Simulation summary

Compound	Space group	System	Method	Remark	Result
clean Cu(111)	-	O atom (bonded to H and C; donating an H bond to O) of intact adsorbed 2,2,6,6-tetramethyl-3,5-heptanedione (enol), adsorbed at a surface density of 0.67 × 10¹⁴ per cm²	r²SCAN ΔSCF on r²SCAN+rVV10 geometries	not checked against measurements	core-level O 1s binding-energy shift (relative to O bonded to H and C in gaseous Hthd, after adding the adsorbate-free surface's work function) -0.54 eV; initial-state part of the O 1s shift (relative to O bonded to H and C in gaseous Hthd, after adding the adsorbate-free surface's work function) 1.60 eV; final-state (screening) part of the O 1s shift (relative to O bonded to H and C in gaseous Hthd, after adding the adsorbate-free surface's work function) -2.14 eV
amorphous In-Ga-O with In:Ga = 1:2	-	O atom (of a hydroxyl; neighbours Ga at 1.90 Å (which has 4 O), Ga at 1.94 Å (4 O); H at 0.979 Å; 0.98 Å from the defect) at interstitial H (charge +1; as a hydroxyl; nearest metals Ga at 2.4 Å, Ga at 2.4 Å, Ga at 3.0 Å, Ga at 3.1 Å and In at 3.4 Å)	LAK ΔSCF on r²SCAN geometries	a learned potential made the glass; without the cell's charged background, about 0.2 eV higher per unit of positive charge	O 1s XPS binding energy shift vs. the mean over O atoms in the defect-free film 2.51 eV
bare, unpassivated (110) GaAs	-	O atom (bonded to C, and to Ga of the surface) of intact adsorbed hexafluoroacetylacetone (enol), adsorbed at a surface density of 0.74 × 10¹⁴ per cm²	r²SCAN ΔSCF on r²SCAN+rVV10 geometries	not checked against measurements	core-level O 1s binding-energy shift relative to O bonded to C in gaseous Hhfac -2.74 eV; initial-state part of the O 1s shift (relative to O bonded to C in gaseous Hhfac) -0.92 eV; ΔBE_fs(O 1s) relative to O bonded to C in gas-phase Hhfac -1.82 eV
amorphous Ga-Zn-O with Ga:Zn = 1:2	-	O atom (neighbours Ga at 1.80 Å (which has 4 O), Zn at 1.90 Å (4 O), Zn at 1.98 Å (4 O); 3.23 Å from the defect) at an O vacancy holding one H (charge +1; as H on metal; the missing O was bonded to 2 Ga and 1 Zn; nearest metals Ga at 2.1 Å, Zn at 2.3 Å, Ga at 2.4 Å, Ga at 3.0 Å and Zn at 3.2 Å)	HSE06 ΔSCF on r²SCAN geometries	not checked against measurements; a learned potential made the glass; includes a lasting rearrangement of the glass; without the cell's charged background, about 0.2 eV higher per unit of positive charge	O 1s XPS binding energy shift vs. the mean over O atoms in the defect-free film -0.65 eV
beta-gallium sesquioxide	-	Al_Ga–Al_Ga complex, charge 0, on the Ga site with 6 O at 1.94 to 2.08 Å, atom: O with 2 Ga at 1.87 to 2.09 Å and 2 Al at 1.95 to 2.01 Å, 2.0 Å from the defect	r²SCAN ΔSCF	such values missed their lab check	O 1s XPS chemical shift vs. the equivalent site in the defect-free crystal 0.09 eV; O 1s binding energy minus its site-averaged value in the defect-free lattice 0.19 eV; initial-state component of the oxygen 1s XPS chemical shift, referenced to the same crystallographic site in the defect-free host -0.21 eV; final-state contribution to the O 1s core-level shift relative to the same site in the perfect crystal 0.30 eV
amorphous In-Ga-Zn-O (In:Ga:Zn = 1:4:1)	-	O atom (neighbours Ga at 1.84 Å (which has 5 O), Ga at 1.89 Å (5 O), Ga at 2.01 Å (6 O)), defect-free quenched configuration #3	r²SCAN ΔSCF	not checked against measurements; a learned potential made the glass	O 1s XPS binding energy shift vs. the mean over O atoms in the defect-free film -0.41 eV
OH-terminated m-HfO2(-111) (terminal OH: 2.3 nm⁻², bridging OH: 2.3 nm⁻²)	-	O atom (in C6H14O3V; bonded to C and V, and to Hf of the surface; one of 2 alike) of the adsorbed product of the step O-H* + VO(OiPr)3 → O-VO(OiPr)2* + iPrOH, adsorbed at a surface density of 0.76 × 10¹⁴ per cm²	r²SCAN ΔSCF on r²SCAN+rVV10 geometries	not checked against measurements; the product may have lower forms	core-level O 1s binding-energy shift (relative to O bonded to C and V in gaseous VO(OiPr)3) -0.13 eV; initial-state part of the O 1s shift (relative to O bonded to C and V in gaseous VO(OiPr)3) 0.92 eV; final-state (screening) part of the O 1s shift (relative to O bonded to C and V in gaseous VO(OiPr)3) -1.05 eV
SiO2-capped Si0.75Ge0.25(110) pseudomorphically strained to silicon	-	O atom (bonded to 2 Si at 1.61 Å with an angle of 146°; 3.5 Å from the defect's centre; 5.0 Å into the amorphous SiO2 from the interface) at an O vacancy (charge 0; 3.4 Å into the amorphous SiO2 from the interface) in a stack	PBEsol ΔSCF on HSE06 geometries	atoms' shifts narrowly missed their lab check; one small model of the interface	O 1s core-level shift (CLS) referenced to the same atom in the defect-free cell -0.10 eV; initial-state contribution to the O 1s core-level shift relative to the same atom without the defect -0.10 eV; screening part of the defect-induced O 1s core-level shift (same atom, with vs. without the defect) 0.00 eV
amorphous Al2O3/amorphous In3GaZn2O8 heterostructure	-	O atom (bonded to 1 Ga at 1.88 Å, 2 Zn at 1.95 to 2.05 Å and 1 In at 2.31 Å; 5.3 Å from the defect's centre; 6.9 Å into the amorphous In3GaZn2O8 from the other interface) at an O vacancy with added 2 F (charge 0; 6.6 Å into the amorphous In3GaZn2O8 from the interface) in a stack	HSE06 ΔSCF	atoms' shifts narrowly missed their lab check; one small model of the interface; includes a wider rearrangement of the stack	O 1s core-level shift (CLS) referenced to the same atom in the defect-free cell 0.71 eV
amorphous HfO2 film with Ti3AlC(001) top and bottom electrodes	-	O atom (bonded to 1 Ti at 2.04 Å and 2 Hf at 2.04 to 2.08 Å; 2.4 Å from the defect's centre; 2.2 Å into the amorphous HfO2 from the electrode's outer plane) at interstitial H (0.9 Å outside the electrode's outer plane) in a stack	PBEsol ΔSCF on r²SCAN geometries	atoms' shifts narrowly missed their lab check; one small model of the interface; the stack's own moments are left out; the shift's zero is unsure by a few tenths of an eV	ΔBE(O 1s) vs. the defect-free a-HfO2 average at 3–5.5 Å from the metal -0.34 eV; initial-state binding-energy shift ΔE_init of O 1s w.r.t. the site average in pristine a-HfO2 at a distance of 3 to 5.5 Å from the metal -0.05 eV; final-state (screening) contribution to the O 1s binding-energy shift with respect to the mean peak position 3–5.5 Å from the metal in amorphous HfO2 without the defect -0.29 eV
amorphous In-Ga-Zn-O (In:Ga:Zn = 2:1:3)	-	hydroxyl's O at interstitial H (charge -1; with two electrons trapped on metals)	LAK ΔSCF on r²SCAN geometries	a learned potential made the glass; without the cell's charged background, about 0.2 eV higher per unit of positive charge; most sites may ionize in a larger cell; some sites aren't minima in HSE06; most sites include a lasting rearrangement of the glass; most sites are probably less stable than at charge +1	mean shift in O 1s core-electron binding energy (ΔCEBE) across 29 sites, measured from the oxygen average in the defect-free film 1.05 eV; XPS binding-energy shift of O 1s from the oxygen average in the defect-free film (lowest value among 29 sites) -0.04 eV; shift in O 1s core-electron binding energy (ΔCEBE) from the O average of the film without defects, maximum of 29 sites 2.04 eV; mean core-level binding-energy shift ΔE_B of O 1s (5 sites bonded to 2 In and 1 Zn, zero at the O average of the defect-free film) 0.95 eV; mean core-level binding-energy shift ΔE_B of O 1s (6 sites bonded to 1 In and 2 Zn, zero at the O average of the defect-free film) 1.33 eV; mean O 1s core-level binding-energy shift over the 4 sites bonded to 3 Zn (relative to the O mean in the defect-free film) 0.99 eV
a-SiO2 (4.1 OH/nm²)	-	O atom (in C4H10AlO; bonded to C and Al; accepting 2 H bonds from O) of the adsorbed product of the step O-H* + AlMe2(OiPr) → O-AlMe(OiPr)* + CH4, adsorbed at a surface density of 0.69 × 10¹⁴ per cm²	HSE06 ΔSCF on r²SCAN+rVV10 geometries	not checked against measurements; one small patch, and a learned potential made the glass; the surface is metastable, as it has a lower form; the product may have lower forms	O 1s CLS vs. the central O of C–O–Al in gaseous Me2AlOiPr 0.29 eV
amorphous In-Ga-Zn-O (In:Ga:Zn = 3:2:1)	-	O atom (of a hydroxyl; neighbours Ga at 1.97 Å (which has 5 O), In at 2.22 Å (6 O), In at 2.36 Å (6 O); H at 1.007 Å; 1.01 Å from the defect) at interstitial H (charge -1; as a hydroxyl; nearest metals Ga at 2.4 Å, In at 2.7 Å, Ga at 2.8 Å, Ga at 3.0 Å and Ga at 3.0 Å)	LAK ΔSCF on r²SCAN geometries	a learned potential made the glass; metals trap two of the electrons, and in HSE06 such forms are almost never as stable as charge +1; without the cell's charged background, about 0.2 eV higher per unit of positive charge	O 1s XPS binding energy shift vs. the mean over O atoms in the defect-free film 1.13 eV
amorphous Ga-Zn-O with Ga:Zn = 1:5	-	O atom (neighbours Ga at 1.81 Å (which has 4 O), Zn at 1.95 Å (4 O), Zn at 1.95 Å (4 O); 3.22 Å from the defect) at an O vacancy (charge 0; the missing O was bonded to 1 Ga and 3 Zn; nearest metals Zn at 1.4 Å, Zn at 1.8 Å, Zn at 1.9 Å, Ga at 3.0 Å and Zn at 3.4 Å)	HSE06 ΔSCF on r²SCAN geometries	not checked against measurements; a learned potential made the glass; includes a lasting rearrangement of the glass	O 1s XPS binding energy shift vs. the mean over O atoms in the defect-free film -0.46 eV
SiO2 on Si0.5Ge0.5(001) strained to Si	-	O atom (bonded to 1 Si at 1.53 Å; 0.0 Å from the defect's centre; 5.5 Å into the amorphous SiO2 from the interface) at an O dangling bond (backed by one Si) (charge -1; 5.5 Å into the amorphous SiO2 from the interface) in a stack	HSE06 ΔSCF	atoms' shifts narrowly missed their lab check; one small model of the interface; the alloy is an ordered stand-in	core-level shift (CLS) of O 1s from its mean binding energy inside the pristine (defect-free) amorphous SiO2 -5.42 eV
hexagonal La2O3	P-3m1	Hf on La's site next to interstitial H, charge 0, on the O site with 4 La at 2.37 to 2.45 Å, atom: O with 4 La at 2.31 to 2.59 Å and 3 O at 2.86 to 2.87 Å, part of the defect	HSE06 ΔSCF on r²SCAN geometries	such values missed their lab check	O 1s binding energy minus its site-averaged value in the defect-free lattice -0.17 eV